Simulation summary

PtNbSi (space group Pnma, #62), (001) facet, t_film = 14.7 Å by HSE12 => DOS near E_F (about ±0.2 eV) 0.427 states/eV per atom
TiSi₂C₃ (space group P3m1, #156) by r2SCAN => volume 11.2 Å3/atom
B2 nickel monoaluminide (space group Pm3̄m, #221), Ni-site vanadium, 1 of 16 replaced by vdW-DF (remark: doubtful: it includes the strain energy of another functional's geometry) => ΔE_sub 1.59 eV
PtNi3 (space group R-3m), (10-10) surface, 6.8 Å film by HSE06 => net magnetic moment μ 0.82 μ_B/atom
CdKAs (space group P4/nmm, #129), (100) facet, t_film = 4.5 Å by PBEsol => surface formation energy 0.40 J/m^2
Al₂CaS₂Se₂ (space group Cccm, #66), neutral Se monovacancy, 56 atoms/cell by HSE06 => calculated max. energy gap near E_F 2.991 eV, calculated ε(lowest unoccupied) − ε(highest occupied) 2.991 eV
TaTi₂B₆ (space group P6/mmm, #191), B-site P, 1 of 18 replaced by r2SCAN+SOC => ΔE_sub 3.42 eV
Pd₃Pt (space group P6̄m2, #187), (112̄0) facet, t_film = 8.2 Å by rVV10 (remark: doubtful) => DOS near E_F (about ±0.2 eV) 2.221 states/eV per atom
SnV₆Ge (space group Pm3̄, #200), neutral Ge monovacancy, 32 atoms/cell by HISS => DOS near E_F (about ±0.4 eV) 0.699 states/eV per atom
gamma-indium monoselenide (space group R3m, #160), Se-site Ga (site 2 of 2), 1 of 14 replaced by PET-OMat-S+D3(BJ) (machine-learned potential) => ΔE_sub 2.64 eV
CsI₂Br (cesium bromodiiodide) (space group Pnma, #62) by PBEsol => volume 42.5 Å3/atom
Al₃Ga₃In₂N₈ (space group R3m, #160) by HSE06 => calculated max. energy gap near E_F 2.715 eV, calculated ε(lowest unoccupied) − ε(highest occupied) 2.715 eV
Ni₃TiGe₂ (space group P6₃/mmc, #194), Ti-site Ta, 1 of 6 replaced by r2SCAN => a-axis lattice constant 4.005 Å, length of lattice vector c 10.89 Å, doped-site bond distance d_avg, averaged over the 14 nearest neighbours 2.745 Å, per-atom volume change ΔV/V_0 0.319 %
CoRu₂ (space group P3̄m1, #164), Ru-site Fe, 1 of 18 replaced by HSE06 (remark: doubtful) => net spin magnetization integrated over the cell 34.04 μ_B
GaNi₂Sc₃ (space group P4/mmm, #123), (110) facet, t_film = 9.0 Å by r2SCAN => electron work function 3.58 eV
In₄AgLa₅ (space group P4/mmm, #123), (101) facet, t_film = 10.9 Å by PBEsol => surface formation energy 1.11 J/m^2
Ag2ZnZrSe4 (space group Fmm2) by r2SCAN => median optical transition energy 4.281 eV
AlSc₄YN₆ (space group Pm, #6), neutral Sc monovacancy (site 2 of 4), 24-atom supercell, referenced to the pure elements by MACE-MPA-0+D3(BJ) (machine-learned potential) => defect formation energy 8.96 eV
MoW₈ (space group I4/mmm, #139), (110) facet, t_film = 20.0 Å by r2SCAN+SOC (remark: doubtful: it includes the strain energy of another functional's geometry) => surface formation energy 3.56 J/m^2
In₂Cu₂NiPdZr₂ (space group P4̄m2, #115), Cu-site Cd (site 2 of 2), 1 of 8 replaced by HSE06 => ΔE_sub 0.42 eV
SrHN (space group I4mm, #107), (110) facet, t_film = 10.6 Å by r2SCAN => IP 2.37 eV
GaScN₂ (space group P3m1, #156), Ga-site Sn, 1 of 9 replaced by LDA => calculated max. energy gap near E_F 1.691 eV, calculated ε(lowest unoccupied) − ε(highest occupied) 0.000 eV
K2BeGeCl6 (space group R3) by PBEsol => calculated energy band gap 3.90 eV
V₅Ti (space group C2/m, #12), Ti-site Hf, 1 of 4 replaced by optB88-vdW (remark: doubtful: it includes the strain energy of another functional's geometry) => ΔE_sub 0.40 eV
ilmenite-type MnCoO₃, Mn-site vanadium, 1 of 8 replaced by PBEsol => ΔE_sub -1.68 eV
Ca8Sb5P (space group I-4), neutral Sb vacancy (site 1 of 2), 28-atom cell by r2SCAN => DOS near E_F (about ±0.4 eV) 0.331 states/eV per atom
In₄N₂PSb (space group Amm2, #38), Sb-site Sn, 1 of 4 replaced by vdW-DF2 (remark: doubtful: it includes the strain energy of another functional's geometry) => ΔE_sub 0.10 eV
SnCdCl₆ (space group R3̄, #148) by MACE-MPA-0 (machine-learned potential) => lowest ω_opt(Γ) (< 0 if imaginary) 56.14 cm^-1
alpha-quartz GeO2 (space group P3121), Cd substituting for Ge, 16.7% Cd by PBEsol+SOC => net spin magnetization integrated over the cell 2 μ_B, highest spin magnetic moment among all atomic sites 0.421 μ_B, maximum absolute m_orb over all atomic sites 0.006 μ_B
MoAgLiO₄ (space group I4̄, #82), (100) facet, t_film = 12.6 Å by r2SCAN => EA 3.97 eV
HgLiKF₆ (space group P312, #149) by r2SCAN => a-axis lattice constant 5.370 Å, length of lattice vector c 5.792 Å, volumetric mass density 4.140 g/cm3, mean NN distance 2.093 Å, minimum nearest-neighbour distance 2.014 Å
Pt₄S₃Te₅ (space group P3m1, #156), neutral Pt monovacancy (site 4 of 4), 36 atoms/cell by r2SCAN+D3(BJ) => average displacement of first-nearest-neighbor atoms away from the defect site 0.227 Å, largest displacement of a host atom 1.227 Å